r2SCAN gives Rb3Bi3Te2SSe3 [Cm] a crystal density of 5.728 g/cm³, a nearest-neighbor distance averaged over all atoms of 3.052 Å, a lattice parameter along the a axis of 7.589 Å, a lattice constant b of 13.18 Å, a c of 8.554 Å and a ∠(a, c) of the conventional cell of 107.5 deg.